Ca$_{2}$IrZn$_{6}$ (0001) surface (#164), slab thickness = 11.9 Å by DFT-r2SCAN (remark: doubtful) -> density of states N(E) averaged over approximately E$_{F}$ ± 0.2 eV 0.437 states/eV per atom
PtSbAs (001) surface (#14), slab thickness = 12.5 Å by DFT-PBEsol -> density of states N(E) averaged over approximately E$_{F}$ ± 0.2 eV 0.276 states/eV per atom
TaAsTe (001) surface (#71), slab thickness = 12.9 Å by r2SCAN+SOC (remark: doubtful) -> density of states N(E) averaged over approximately E$_{F}$ ± 0.2 eV 0.579 states/eV per atom
Fe$_{4}$Al$_{3}$Si (#123) by DFT (LDA) -> density of states N(E) averaged over approximately E$_{F}$ ± 0.2 eV 1.013 states/eV per atom, spin polarization around the Fermi energy -32.86 %, largest local spin magnetic moment μ$_{spin}$ 0.671 μB
Co$_{3}$Sn$_{4}$ (0001) surface (#166), slab thickness = 8.8 Å by DFT-HSE06 -> density of states N(E) averaged over approximately E$_{F}$ ± 0.2 eV 0.374 states/eV per atom
CoCu$_{4}$, (0001)-oriented slab, ~10 Å slab cut parallel to {111} of the cubic parent structure, with Ru occupying the outermost Cu sites by HSE03 -> density of states N(E) averaged over approximately E$_{F}$ ± 0.2 eV 0.585 states/eV per atom, spin polarization around the Fermi energy -23.09 %, largest local spin magnetic moment μ$_{spin}$ 2.018 μB
CaY$_{2}$O$_{2}$ (101) surface (#139), slab thickness = 11.3 Å by DFT (LDA) (remark: doubtful) -> density of states N(E) averaged over approximately E$_{F}$ ± 0.2 eV 0.765 states/eV per atom
Cu$_{3}$Nb$_{2}$O$_{8}$ (010) surface (#2), slab thickness = 14.4 Å by DFT-PBEsol (remark: not the ground state) -> density of states N(E) averaged over approximately E$_{F}$ ± 0.2 eV 0.328 states/eV per atom, spin polarization around the Fermi energy -43.05 %, largest local spin magnetic moment μ$_{spin}$ 0.554 μB
Pt$_{2}$ZnGa$_{2}$ (#127) by DFT-r2SCAN -> density of states N(E) averaged over approximately E$_{F}$ ± 0.2 eV 0.183 states/eV per atom
Ti$_{2}$InS (11$\bar{2}$0) surface (#160), slab thickness = 10.0 Å by BEEF-vdW -> density of states N(E) averaged over approximately E$_{F}$ ± 0.2 eV 0.786 states/eV per atom
Mg$_{2}$Rh$_{6}$C (111) surface (#225), slab thickness = 13.6 Å by DFT-r2SCAN -> density of states N(E) averaged over approximately E$_{F}$ ± 0.2 eV 0.757 states/eV per atom
MgSnP (100) surface (#129), slab thickness = 8.8 Å by DFT-HSE06 (remark: doubtful) -> density of states N(E) averaged over approximately E$_{F}$ ± 0.2 eV 0.284 states/eV per atom
FeIr$_{2}$ (100) surface (#12), slab thickness = 9.3 Å by r2SCAN+rVV10 (remark: not the ground state) -> density of states N(E) averaged over approximately E$_{F}$ ± 0.2 eV 0.990 states/eV per atom, spin polarization around the Fermi energy -2.04 %, largest local spin magnetic moment μ$_{spin}$ 3.205 μB
Au$_{6}$Ag$_{2}$Ge (010) surface (#65), slab thickness = 7.0 Å by DFT-HSE06 -> density of states N(E) averaged over approximately E$_{F}$ ± 0.2 eV 0.324 states/eV per atom
Ti$_{2}$TaNi$_{2}$Al$_{5}$ (100) surface (#127), slab thickness = 4.3 Å by DFT-HSE06 -> density of states N(E) averaged over approximately E$_{F}$ ± 0.2 eV 0.471 states/eV per atom
BaCoSi (#129) by DFT-r2SCAN -> density of states N(E) averaged over approximately E$_{F}$ ± 0.2 eV 0.491 states/eV per atom, spin polarization around the Fermi energy -35.31 %, largest local spin magnetic moment μ$_{spin}$ 0.048 μB
TaPd$_{2}$Cu (#139) by r2SCAN+SOC -> density of states N(E) averaged over approximately E$_{F}$ ± 0.2 eV 0.471 states/eV per atom, average electron speed at the Fermi level 2.643 10⁵ m/s
CoCu3Al6 (P3m1), (11-20) surface, 8.1 Å film by r2SCAN+rVV10 -> density of states N(E) averaged over approximately E$_{F}$ ± 0.2 eV 0.306 states/eV per atom
TaSn$_{2}$SSe$_{5}$ (#8) by rVV10 -> density of states N(E) averaged over approximately E$_{F}$ ± 0.2 eV 0.238 states/eV per atom
Zr2W2C3 (R-3m), (11-20) surface, 6.3 Å film by DFT-HSE06 -> density of states N(E) averaged over approximately E$_{F}$ ± 0.2 eV 0.400 states/eV per atom
Hf$_{2}$Ni$_{2}$Ga, (101)-oriented slab, approximately 12 Å thick, indexed in the ordered unit cell, with Pt on the outermost Ni sites by DFT-HSE06 -> density of states N(E) averaged over approximately E$_{F}$ ± 0.2 eV 0.475 states/eV per atom
CsCuF3 (P4/mbm), (101) surface, 8.4 Å film by DFT-PBEsol -> density of states N(E) averaged over approximately E$_{F}$ ± 0.2 eV 0.227 states/eV per atom, spin polarization around the Fermi energy -53.91 %, largest local spin magnetic moment μ$_{spin}$ 0.424 μB
AuIn$_{8}$ (101) surface (#139), slab thickness = 8.2 Å by HISS (remark: doubtful) -> density of states N(E) averaged over approximately E$_{F}$ ± 0.2 eV 0.284 states/eV per atom
Ta$_{4}$Au (001) surface (#69), slab thickness = 11.3 Å by BEEF-vdW -> density of states N(E) averaged over approximately E$_{F}$ ± 0.2 eV 0.897 states/eV per atom